monoclinic Ag2HgSnSeS3 (Cm) by r²SCAN with spin–orbit coupling (remark: The undoped crystal's own electrons and holes change the coefficient by 10 μV/K or more up to 10¹⁸ per cm³ at 300 K, up to 10¹⁹ at 600 K and up to 10²⁰ at 900 K, and the second set's often at heavier doping and lower temperature too. Those values, of which some even have their sign reversed, hang on the gap, and on giving electrons and holes the same relaxation time. r2SCAN usually makes a gap too narrow. HSE06 gives these bands a gap of 0.83 eV) -> undoped conductivity over relaxation time (third, 300 K) 0.017 ×10¹⁸ per Ω m s, undoped conductivity over relaxation time (third, 600 K) 0.39 ×10¹⁸ per Ω m s, undoped conductivity over relaxation time (third, 900 K) 1.4 ×10¹⁸ per Ω m s